Calculated properties

| Compound | System | Functional | Remark | Result |
|---|---|---|---|---|
| Si–N bond cleavage by aqueous OH⁻ in the silicon nitride cluster model Si(OH)$_{3}$-NH$_{2}$ | 2 additional explicit water molecules, 1 M etchant, associative mechanism | LC-ωPBE-D3(BJ)/SMD//B3LYP-D4 | this method missed its lab check | Gibbs free energy of the third intermediate (adduct) relative to the separated reactants at 25 °C -4.9 kJ mol⁻¹; relative Gibbs energy of TS4 (Si-N bond breaking, 25 °C, separated reactants set to zero) 1.1 kJ mol⁻¹; relative Gibbs energy of the post-reaction complex (25 °C, separated reactants as zero) -57.9 kJ mol⁻¹ |
| Si–N bond cleavage by aqueous HF$_{2}$⁻ in the silicon nitride cluster model Si(NH$_{2}$)$_{2}$(OH)-NHSiH$_{3}$ | 1 extra explicit H2O, etchant concentration 1 mol/L, stepwise via adduct | r2SCAN-D4/SMD//B3LYP-D4 | this method missed its lab check; with so few waters the separated reactants lie too high, so the etchant seems too reactive | Gibbs free energy of the third intermediate (adduct) relative to the separated reactants at 25 °C 33.4 kJ mol⁻¹; relative Gibbs energy of TS4 (Si-N bond breaking, 25 °C, separated reactants set to zero) 37.1 kJ mol⁻¹; relative Gibbs energy of the post-reaction complex (25 °C, separated reactants as zero) -37.2 kJ mol⁻¹ |
| the aqueous cleavage of the Si-O bond of Si(NH2)2(OH)-OSiH3 (a cluster model of silicon oxynitride) by water (helped by NH3) | 3 further explicit waters, etchant at 1 mol/L, associative path | PBE0-D3(BJ)/SMD//B3LYP-D4 | this method missed its lab check | Gibbs free energy of the third intermediate (adduct) relative to the separated reactants at 25 °C -7.8 kJ mol⁻¹; relative Gibbs energy of TS4 (2 H transfers, 25 °C, separated reactants taken as zero) 23.3 kJ mol⁻¹; Gibbs free energy of the fourth intermediate (adduct) relative to the separated reactants at 25 °C 10.2 kJ mol⁻¹; Gibbs energy of the fifth transition state relative to the separated reactants (Si-O forms, 25 °C) 59.2 kJ/mol; G(fifth intermediate, adduct) − G(separated reactants) at 25 °C -9.9 kJ mol⁻¹; Gibbs free energy of TS6 (Si-O bond cleavage) relative to the separated reactants at 25 °C 49.7 kJ mol⁻¹ |
| acid hydrolysis of the Si–N bond in the silicon nitride cluster model Si(NHSiH$_{3}$)$_{2}$F-NHSiH$_{3}$ by H$_{3}$O⁺ in aqueous solution | 3 additional explicit water molecules, 1 M etchant, associative mechanism | PBE0-D3(BJ)/SMD//B3LYP-D4 | this method missed its lab check | Gibbs free energy of the third intermediate (adduct) relative to the separated reactants at 25 °C 31.3 kJ mol⁻¹; Gibbs free energy of the fourth intermediate (adduct) relative to the separated reactants at 25 °C 9.9 kJ mol⁻¹ |
| the aqueous cleavage of the Zr-O bond of Zr(OSiH3)2(OH)-OSiH3 (a cluster model of a silicate of Zr) by H2O2 (keeping its O-O bond) | 3 further explicit waters, etchant at 1 mol/L, a path on which the metal first binds the new group | PBE0-D3(BJ)/SMD//B3LYP-D4 | this method missed its lab check; includes the metal's uptake of water; the metal may hold too few waters; forms with a further bridge, which can be much lower, were left out | Gibbs free energy of the third intermediate (bond intact, new non-water ligand on the metal) relative to the separated reactants at 25 °C -5.4 kJ mol⁻¹; relative Gibbs energy of TS4 (Zr-O bond breaking, 25 °C, separated reactants set to zero) 14.6 kJ mol⁻¹; relative Gibbs energy of the post-reaction complex (25 °C, separated reactants as zero) -1.5 kJ mol⁻¹ |
| aqueous cleavage of the Si-P bond of SiF3-PH2 (a cluster model of phosphorus-doped silicon) by HF | 3 additional explicit water molecules, 1 M etchant, associative mechanism | DLPNO-CCSD(T)/CBS//B3LYP-D4 plus ωB97M-V/SMD solvation | this method missed its lab check | Gibbs free energy of the third intermediate (adduct) relative to the separated reactants at 25 °C -60.5 kJ mol⁻¹; ΔG(TS4) vs. separated reactants (Si-P breaks, H transfer, 25 °C) -38.8 kJ mol⁻¹; relative Gibbs energy of the post-reaction complex (25 °C, separated reactants as zero) -83.5 kJ mol⁻¹ |
| aqueous-phase scission of the indium–oxygen bond in InCl$_{2}$(H$_{2}$O)-OIn(OH)$_{2}$(H$_{2}$O) (a molecular model for In$_{2}$O$_{3}$) by the HF$_{2}$⁻ ion | with 3 extra explicit water molecules and 1 M etchant, route where the new group first attaches to the metal | LC-ωPBE-D3(BJ)/SMD//B3LYP-D4 | this method missed its lab check; includes the metal's uptake of water; the metal may hold too few waters; forms with a further bridge, which can be much lower, were left out | Gibbs free energy of the third intermediate (bond intact, new non-water ligand on the metal) relative to the separated reactants at 25 °C -29.4 kJ mol⁻¹; ΔG(TS4) vs. separated reactants (In-O breaks, H transfer, 25 °C) -28.2 kJ mol⁻¹; relative Gibbs energy of the post-reaction complex (25 °C, separated reactants as zero) -34.9 kJ mol⁻¹ |
| SiON wet-etch step in which H$_{2}$F$_{3}$⁻ cleaves the Si-O bond of the model cluster Si(NH$_{2}$)$_{2}$(OH)-OSiH$_{3}$ in water | 3 additional explicit water molecules, 1 M etchant, associative mechanism | PBE0-D3(BJ)/SMD//B3LYP-D4 | this method missed its lab check | Gibbs free energy of the third intermediate (adduct) relative to the separated reactants at 25 °C -81.4 kJ mol⁻¹; relative Gibbs energy of TS4 (Si-O bond breaking, 25 °C, separated reactants set to zero) 5.6 kJ mol⁻¹; relative Gibbs energy of the post-reaction complex (25 °C, separated reactants as zero) -59.8 kJ mol⁻¹ |